First-principles data

At the r2SCAN ΔSCF on r2SCAN+rVV10 geometries level, a C atom (in a molecule with no bond to the surface; bonded to 2 H, N and C; one of 4 alike) of intact adsorbed SiH2(NEt2)2 on α-cristobalite SiO2(101) with 4.9 single silanols per nm² (coverage 0.61 per nm²) (remark: its lab check passed, but had no case like this) shows a core-level C 1s binding energy (from the vacuum level of the adsorbate-free surface, calibrated to one measured line) of 291.60 eV.